DFT results

We ran r²SCAN+rVV10 on a surface O atom (bonded to 2 Zr; 0.2 Å below the surface's top heavy atom; one of 4 alike) of ZrO2(001) (monoclinic, fluorinated, bridging F: 7.5 nm⁻²) and found that its shortest bond length O-Zr is 1.93 Å and its longest bond length O-Zr is 1.97 Å.